Calculated properties

According to r2SCAN meta-GGA, tetragonal Ru₂FeScC [P4/mmm] has an elastic constant (C11) of 420 GPa, an elastic constant (C12) of 154 GPa, an elastic constant (C13) of 102 GPa, an elastic constant (C33) of 406 GPa, an elastic constant (C44) of 64.9 GPa and an elastic constant (C66) of 138 GPa.
According to r2SCAN meta-GGA, hexagonal ZnZr₅Sb₃ [P6₃/mcm] has an elastic constant (C11) of 232 GPa, an elastic constant (C12) of 75.6 GPa, an elastic constant (C13) of 59.6 GPa, an elastic constant (C33) of 243 GPa and an elastic constant (C44) of 64.9 GPa.
According to r²SCAN+U, monoclinic CoSrLiF₆ [P2₁/c] has an elastic constant (C11) of 97.0 GPa, an elastic constant (C12) of 41.7 GPa, an elastic constant (C13) of 41.7 GPa, an elastic constant (C22) of 85.7 GPa, an elastic constant (C23) of 43.6 GPa and an elastic constant (C33) of 75.7 GPa.
At the r2SCAN meta-GGA level, monoclinic Ir₃Si₅ [P2₁/c] shows an elastic constant (C46) of -17.7 GPa.
According to r2SCAN meta-GGA, monoclinic Ni₄Ge₃Si [P2₁/m] has an elastic constant (C46) of 1.6 GPa.
According to r2SCAN meta-GGA, orthorhombic Ir₅RhV₂ [Amm2] has an elastic constant (C44) of 212 GPa, an elastic constant (C55) of 154 GPa and an elastic constant (C66) of 159 GPa.
At the r2SCAN meta-GGA level, monoclinic Cu₄La₃SrO₁₀ [Pm] shows an elastic constant (C46) of -1.0 GPa.
According to r²SCAN+rVV10, monoclinic Bi₂Ba₄O [P2₁/m] has an elastic constant (C44) of 17.1 GPa, an elastic constant (C55) of 17.4 GPa, an elastic constant (C66) of 10.8 GPa, an elastic constant (C15) of -15.6 GPa, an elastic constant (C25) of 0.2 GPa and an elastic constant (C35) of 2.6 GPa.
At the r2SCAN meta-GGA level, CaMg2N2 [P-3m1] shows an elastic constant (C11) of 232 GPa, an elastic constant (C12) of 64.8 GPa, an elastic constant (C13) of 55.9 GPa, an elastic constant (C33) of 187 GPa, an elastic constant (C44) of 96.0 GPa and an elastic constant (C14) of -31.2 GPa.
At the r2SCAN meta-GGA level, anorthite (Al₂CaSi₂O₈) [P-1] shows an elastic constant (C44) of 72.0 GPa, an elastic constant (C55) of 40.5 GPa, an elastic constant (C66) of 44.8 GPa, an elastic constant (C14) of -0.2 GPa, an elastic constant (C15) of 8.1 GPa and an elastic constant (C16) of -6.2 GPa.
At the r2SCAN meta-GGA level, trigonal Ir₂SrP₂ [P3₂21] shows an elastic constant (C11) of 202 GPa, an elastic constant (C12) of 117 GPa, an elastic constant (C13) of 98.4 GPa, an elastic constant (C33) of 255 GPa, an elastic constant (C44) of 75.3 GPa and an elastic constant (C14) of 10.0 GPa.
At the r2SCAN meta-GGA level, hexagonal Al₃ZnMg₃Ge₂ [P-62m] shows an elastic constant (C11) of 137 GPa, an elastic constant (C12) of 54.1 GPa, an elastic constant (C13) of 30.6 GPa, an elastic constant (C33) of 145 GPa and an elastic constant (C44) of 25.7 GPa.
According to r2SCAN meta-GGA, triclinic Ba₃P₄O₁₃ [P-1] has an elastic constant (C45) of 4.2 GPa, an elastic constant (C46) of 6.7 GPa and an elastic constant (C56) of -0.4 GPa.
According to r²SCAN+U, monoclinic Ni₃O₅B [P2/m] has an elastic constant (C46) of 0.5 GPa.
According to r2SCAN meta-GGA, trigonal IrAgAsO₆ [P-31c] has an elastic constant (C11) of 279 GPa, an elastic constant (C12) of 145 GPa, an elastic constant (C13) of 49.4 GPa, an elastic constant (C33) of 76.0 GPa, an elastic constant (C44) of 12.9 GPa and an elastic constant (C15) of -5.0 GPa.
At the r2SCAN meta-GGA level, monoclinic Ga₇Co₂Mg₃ [C2/c] shows an elastic constant (C11) of 154 GPa, an elastic constant (C12) of 49.2 GPa, an elastic constant (C13) of 48.9 GPa, an elastic constant (C22) of 132 GPa, an elastic constant (C23) of 53.9 GPa and an elastic constant (C33) of 172 GPa.